{"formula": "Ba2NiCl4I2", "sg": "I4/mmm, no. 139", "xc": "DFT-LDA", "remark": "doubtful: it includes the strain energy of another functional's geometry", "energy of formation [eV per atom]": -1.80}